Calculated properties

formula; space group; system; theory; result
cobalt nickel silicide (CoNi₃Si₄); Pm, no. 6; neutral silicon antisite on the nickel site (SiNi) (site 3 of 3), 32-atom host supercell; GGA-PBEsol; "average outward displacement of the defect's nearest neighbors 0.041 Å; largest host-atom relaxation distance 0.202 Å"
Sn₂S₃Se; Imm2, no. 44; iron-on-tin substitution (FeSn) (next to 4 S and 2 Se), substitution level 1/8; GGA-PBEsol; "a-axis length 7.356 Å; lattice constant b 7.342 Å; lattice parameter c 10.33 Å; avg. dopant–NN distance (6 neighbors) 2.343 Å; relative change in mean atomic volume -3.060 %"
gallium aluminum phosphide (Ga₅AlP₆); Cm, no. 8; silicon-on-gallium substitution (SiGa) (site 3 of 3), with 20% silicon; PW91; "calculated maximum gap around the Fermi energy 1.390 eV; calculated energy gap between occupied and unoccupied states 0.000 eV"
dititanium carbide; R3̄m, no. 166; (112̄0) slab, 7.6 Å thin film; PET-OMAD-S (machine-learned potential); E_surf 2.91 J/m²
HZO; I4₁/a, no. 88; (110) slab, 5.4 Å thin film; RPBE; calculated lowest direct band-gap energy E_dir 2.903 eV
IrNiSi2; Pmn21; -; GGA-PBE; "a-axis length 3.477 Å; lattice constant b 5.265 Å; lattice parameter c 5.916 Å"
Pb₄S₂SeTe; R3m, no. 160; (112̄0) slab, 11.0 Å thin film; r2SCAN0; calculated lowest direct band-gap energy E_dir 2.102 eV
W7Mo; P-4m2; -; GGA-PBE; D(E) averaged from about 0.4 eV below to about 0.4 eV above EF 0.469 states/eV per atom
Al₂In₂GaP₃As₂; Pm, no. 6; -; GGA-PBEsol; cell volume per atom 23.2 Å³ per atom
BiPO4; Cmcm; (001) surface, 7.2 Å film; HSE06@PBE; calculated lowest direct band-gap energy E_dir 5.581 eV
Ga₄AsSb₃; R3m, no. 160; sulfur-on-arsenic substitution (SAs), substitution level 1/4; GGA-PBE; substitution energy 0.11 eV
zirconium hafnium nitride (ZrHfN₂); P4/mmm, no. 123; neutral hafnium vacancy (VHf), 32-atom host supercell; GGA-PBEsol; D(E) averaged from about 0.4 eV below to about 0.4 eV above EF 0.295 states/eV per atom